First-principles data

We ran r2SCAN meta-GGA on AgZn in contact with ZnSe(110) and found that its interfacial energy is 0.91 J/m^2.

We ran r2SCAN+rVV10 on a film of fluorite CaF2(110) on ML MoS2 (remark: an idealized interface; this method failed its lab check) and found that its static (relaxed-ion) inverse interfacial capacitance is 8.0 m²/F and its interface contribution to EOT (relaxed ions) is 2.8 Å.

We ran r2SCAN meta-GGA on a largely disordered Ta3Ba electrode on a-Al2O3, with 2 O/nm² at the interface (remark: a learned potential made the glass; this method failed its lab check) and found that its effective work function (EWF) is 3.098 eV.

When Pm-3m YbPd(111) on R-3c Al2O3(0001) is calculated with r2SCAN+rVV10 with HSE06 band edges (remark: this method failed a lab check: a barrier's change between two metals on one substrate), the n-SBH is 3.76 eV and the p-SBH is 4.44 eV.

When a Cd3In electrode on a-ZrO2 is calculated with r2SCAN with HSE06 band edges (remark: a learned potential made the glass; doubtful), the p-SBH is 3.996 eV.

We ran r2SCAN with HSE06 band edges on YGe in contact with H-terminated diamond(001) (remark: this method failed its lab check) and found that its n-SBH is 4.94 eV and its p-SBH is 0.35 eV.

When a cubic LaPd3(100)/orthorhombic Rb2S5(001) Schottky contact is calculated with r2SCAN+rVV10 with HSE06 band edges (remark: this method failed a lab check: a barrier's change between two metals on one substrate), the n-SBH is 1.19 eV and the p-SBH is 1.57 eV.

We ran r2SCAN with hybrid band edges on a-Zr0.6La0.4O1.8/4H-SiC (remark: a learned potential made the glass) and found that its valence band offset (barrier for holes) is 2.172 eV.

When Pt(111) on Ga2O3(0001) (corundum structure) is calculated with r2SCAN+rVV10 (remark: this method failed a lab check: a work of adhesion's change between two substrates), the interface separation energy is 1.25 J/m^2, the work of adhesion (capped at twice the metal surface energy) is 1.25 J/m^2 and the wetting angle is 114 °.

We ran r2SCAN meta-GGA on NiAs2 in contact with 4H-SiC(000-1) and found that its interfacial energy is 1.84 J/m^2.

We ran r2SCAN+rVV10 on Pnma IrSi(010) on P-4m2 AlInP2(100) [zincblende (110)] (remark: this method failed a lab check: work of separation) and found that its work of separation per unit area is 2.12 J/m^2.

We ran r2SCAN+rVV10 with HSE06 band edges on a film of Au(111) on Ta2O5(110) and found that its n-SBH is 2.65 eV. In experiments on Au on Ta2O5, the Schottky barrier for electrons is 1.6 eV (film, 298 K, gas-anodized oxide, Schottky emission).

We ran r2SCAN with HSE06 band edges on W3Ni on amorphous ZrO2 (remark: a learned potential made the glass; doubtful) and found that its p-SBH is 3.795 eV.

When Fd-3m YIr2(111) on C2/c Ta2O5(110) is calculated with r2SCAN+rVV10 (remark: this method failed a lab check: work of separation), the work of separation per unit area is 2.52 J/m^2.

We ran r2SCAN+rVV10 with HSE06 band edges on a hexagonal CuAlO2(10-10)/cubic AgBr(100) stack and found that its valence-band offset (CuAlO2 minus AgBr) is 0.03 eV and its conduction-band offset (CuAlO2 minus AgBr) is 1.59 eV.

We ran r2SCAN+rVV10 on a film of Ta(110) on TiSi(210) (remark: this method failed its lab check) and found that its interface separation energy is 3.99 J/m^2, its work of adhesion (capped at twice the metal surface energy) is 3.99 J/m^2 and its wetting angle is 67 °.